## Na2PbUF8 (Pmmm)
r²SCAN+U results
mean Bader basin volume (Na): 8.7 Å³
mean Bader basin volume (Pb): 20.7 Å³
mean Bader basin volume (U): 16.2 Å³
mean Bader basin volume (F): 15.5 Å³

## Ba2(HF2)(PF6)F2 (P-1)
DFT-r2SCAN results
mean Bader basin volume (Ba): 24.6 Å³
mean Bader basin volume (P): 2.1 Å³
mean Bader basin volume (H): 0.9 Å³
mean Bader basin volume (F): 14.9 Å³

## LaGaN (R-3m)
DFT-r2SCAN results
mean Bader basin volume (La): 21.3 Å³
mean Bader basin volume (Ga): 19.3 Å³
mean Bader basin volume (N): 17.2 Å³

## MgZr3Co8 (R3m)
DFT-r2SCAN results
mean Bader basin volume (Mg): 5.5 Å³
mean Bader basin volume (Zr): 13.9 Å³
mean Bader basin volume (Co): 14.6 Å³

## NbMoPd4 (Pmmm)
DFT-r2SCAN results
mean Bader basin volume (Nb): 13.3 Å³
mean Bader basin volume (Mo): 13.9 Å³
mean Bader basin volume (Pd): 15.9 Å³

## Ca2Pd6P3 (P-62m)
DFT-r2SCAN results
mean Bader basin volume (Ca): 12.7 Å³
mean Bader basin volume (Pd): 18.5 Å³
mean Bader basin volume (P): 17.5 Å³

## Mg3Cu7Zn2 (R-3m)
DFT-r2SCAN results
mean Bader basin volume (Mg): 6.4 Å³
mean Bader basin volume (Cu): 16.9 Å³
mean Bader basin volume (Zn): 16.0 Å³

## Sc2MgGaN (P4/mmm)
DFT-r2SCAN results
mean Bader basin volume (Sc): 11.5 Å³
mean Bader basin volume (Mg): 5.8 Å³
mean Bader basin volume (Ga): 36.2 Å³
mean Bader basin volume (N): 15.8 Å³

## Zn2Ge2As3P (C2)
DFT-r2SCAN results
mean Bader basin volume (Zn): 15.5 Å³
mean Bader basin volume (Ge): 18.6 Å³
mean Bader basin volume (As): 27.1 Å³
mean Bader basin volume (P): 25.1 Å³

## KHgMnCl5 (C2/c)
r²SCAN+U+rVV10 results
mean Bader basin volume (K): 21.7 Å³
mean Bader basin volume (Hg): 20.3 Å³
mean Bader basin volume (Mn): 14.1 Å³
mean Bader basin volume (Cl): 32.8 Å³

## ordered Ba0.5Ca2.5Zn2 (P4/mmm)
DFT-r2SCAN results
mean Bader basin volume (Ba): 46.1 Å³
mean Bader basin volume (Ca): 18.6 Å³
mean Bader basin volume (Zn): 36.8 Å³

## MoNiB (Pnma)
DFT-r2SCAN results
mean Bader basin volume (Mo): 12.3 Å³
mean Bader basin volume (Ni): 9.8 Å³
mean Bader basin volume (B): 8.5 Å³

## Ra2Au (Pnnm)
DFT-r2SCAN results
mean Bader basin volume (Ra): 54.0 Å³
mean Bader basin volume (Au): 52.2 Å³

## SbClF8 (P-1)
r²SCAN+rVV10 results
mean Bader basin volume (Sb): 8.2 Å³
mean Bader basin volume (Cl): 14.2 Å³
mean Bader basin volume (F): 14.7 Å³

## Sr2Pd4Al5 (Pnma)
DFT-r2SCAN results
mean Bader basin volume (Sr): 19.6 Å³
mean Bader basin volume (Pd): 30.1 Å³
mean Bader basin volume (Al): 11.5 Å³

## NiRu2Pt (Pmm2)
DFT-r2SCAN results
mean Bader basin volume (Ni): 10.3 Å³
mean Bader basin volume (Ru): 13.4 Å³
mean Bader basin volume (Pt): 16.1 Å³